{"formula": "Zr4TaC5", "sg": "I4/mmm", "case": "(110) surface, 9.2 Å film", "xc": "rev-vdW-DF2", "WF [eV]": 4.06}
{"formula": "BGaAlP3", "sg": "Imm2", "xc": "HSE06@PBE", "theoretical band-gap energy [eV]": 1.50}
{"formula": "Co3NiSi8", "sg": "Pmmm", "case": "neutral point defect V_Si (next to 3 Co, 1 Ni and 6 Si), 24-atom cell, from the pure elements", "xc": "DFT-PBE", "E_form [eV]": 2.07}
{"formula": "Pb3CdSe2Te2", "sg": "R3m", "case": "point defect Sb_Se (next to 6 Pb), 12.5% Sb", "xc": "DFT-PBE", "remark": "doubtful: the moment doesn't fit the electron count, so bands are partly filled on this k-mesh", "cell spin magnetic moment [μB]": 0.519, "maximum spin magnetic moment on a single atom [μB]": 0.101}
{"formula": "InGa3AlP5", "sg": "R3m", "xc": "DFT-PBEsol", "volume per atom [Å³ per atom]": 21.2}
{"formula": "Nb4CN2", "sg": "I-4m2", "case": "neutral point defect V_Nb (5-fold site), 35-atom cell, from the pure elements", "xc": "DFT-PBEsol", "E_form [eV]": 3.42}
{"formula": "W2MoTeO12", "sg": "P1", "xc": "DFT-PBEsol", "crystallographic density D_x [g cm⁻³]": 6.111, "mean nearest-neighbour (NN) spacing [angstrom]": 1.827, "unit cell dimension a [angstrom]": 3.875, "lattice constant b [angstrom]": 7.374, "mean Mo–neighbor distance (6 nearest neighbors) [angstrom]": 1.914, "mean Te–neighbor distance (6 nearest neighbors) [angstrom]": 1.928}
{"formula": "face-centered cubic iridium", "case": "(110) surface, 5.5 Å film", "xc": "DFT (LDA)", "electronic density of states near the Fermi level (within about 0.2 eV) [states/eV per atom]": 1.834}